Simulation summary

1. hexagonal MoVSe4 in P-6m2, no. 187: rev-vdW-DF2 total magnetic moment per atom 0.13 μ_B/atom
2. La2GeSiO7 in Cm: r2SCAN+D3(BJ)-ATM average high-frequency dielectric constant 3.267, isotropically averaged refractive index n(λ → ∞) 1.807
3. hexagonal La3Ag in P6_3/mmc, no. 194: DFT-LDA D(E) averaged from about 0.2 eV below to about 0.2 eV above EF 1.313 states/eV per atom
4. tetragonal LaH2F in P4/mmm, no. 123: GGA-PBEsol hole eff. mass (directional harmonic avg.) 0.645 mₑ